hafnium carbide in Fm-3m, No. 225, B bound to the Hf vacancy; r²SCAN+rVV10 on rescaled r²SCAN geometries (remark: not checked against measurements; the lone vacancy reconstructs, with host C displaced off the lattice sites); log10 of the vacancy concentration per host atom required to trap 50% of the B at 100 °C -69.5; log10 of the vacancy concentration per host atom required to trap 50% of the B at 400 °C -38.4; log10 of the vacancy concentration per host atom required to trap 50% of the B at 800 °C -24.0